First-principles data

PBEsol on r2SCAN+rVV10 geometries run on free-standing (101) slab of tetragonal (P42/nmc) HfO2 with 6 cation layers, indexed using lattice constants 3.6 × 3.6 × 5.2 Å, uncoated, 1 V_O and 2 Hf-site In per lateral cell of 45 Å², dopants confined to the outermost cation plane (remark: the same calculation in r2SCAN+rVV10 missed its lab check; includes the doped film's leaving its phase; the doped film is only metastable with the dopants in the middle) finished: segregation energy from the film's middle (negative if favorable) = -1.395 eV per In